orthorhombic (Pca2_1) HfO2(001) ferroelectric capacitor with Mo(110) electrodes at zero bias, 8 cation planes thick, bcc Mo strained to fit the film, abrupt single-domain model, polarization counted from cubic fluorite, polarized from bottom to top, with one O moved from the film's outermost layer into the electrode at the bottom interface, one per 79 Å², neutral cell, planes counted from the interface that the polarization points away from by r²SCAN+rVV10 (remark: not checked against measurements) => mean Bader charge per cation in cation plane 7 2.65 e, mean Bader charge per cation in cation plane 8 2.29 e
tantalum nitride in P-62m, C_i, another low site, C takes a site of N and pushes that atom out, C next to 5 Ta, host N displaced off the lattice sites, 0.02 Å from the nearest ideal N site, displaced host atom 3.7 Å away by r2SCAN meta-GGA => C LVM energy (lowest of 3 modes, fixed host) 85 meV, intermediate ħω of the three localized C modes in a rigid host lattice 87 meV, energy of the highest of the three local vibrational modes of C in a frozen host lattice 93 meV
fully NH-covered TiN(111), with NH on the N sites that continue the bulk lattice, S atom (in F4S, which has no bond to the surface; bonded to 4 F) of reacted SF6 (split into F4S (with no bond to the surface) and 2 × F (on Ti)), adsorbed at an areal density of 1.08/nm² by r²SCAN on r²SCAN+rVV10 geometries (remark: an idealized termination; other products may be lower) => Bader charge on S in the ground state 2.60 e
α-quartz SiO2(10-10) at 7.6 vicinal silanol groups/nm², etch step (*O)2Si(OH)2 + H2O(g) + H2O(g) → (*O)Si(OH)3 + *OH + H2O(g) (H2O breaking the Si-O back bond, with a second H2O as the proton's relay; once the site has reacted with 1 H2O), lateral cell size: 1.31 nm² by r²SCAN+rVV10 (remark: this method missed its lab check on barriers; a higher saddle may lie on the way) => E_act (adsorbed reactants → TS) 1.60 eV, ΔE‡ measured from the separated reactants 0.21 eV, Ea,rev (from adsorbed products) 0.58 eV